PBEsol gives Ta4Ti3VFe4 (P2/m) an energy of mixing from TaVFe and TaTiFe in the Imma structure of 5.941 meV/atom, a Poisson's ratio (Hill average) of 0.329, a longitudinal speed of sound in a polycrystal of 5.316 km/s, a transverse speed of sound in a polycrystal of 2.684 km/s and an elastic Debye temperature of 370.7 K.